HfZrCdAg (space group P4mm, #99) by PET-MAD-S 1.6 (machine-learned potential) (remark: doubtful: it relaxed to a cell whose proportions differ from the given one's by over 8%) → C44 60.47 GPa, Poisson's ratio (Hill) 0.328, polycrystalline longitudinal elastic wave velocity v_l 3.606 km s⁻¹, v_t (polycrystal) 1.824 km s⁻¹, elastic Debye temperature θ_D 221.9 K
Y5AlN6 (space group Cmmm, #65) by PBEsol → volume per atom 13.6 Å³ per atom
AgCd2AlS4 (space group I-42m) by PBEsol → volume per atom 22.6 Å³ per atom
Cd4Hg2S4TeSe (space group P1, #1) by rev-vdW-DF2 (remark: doubtful: the gap is so narrow that the bands may be crossed or inverted) → calculated energy gap 0.07 eV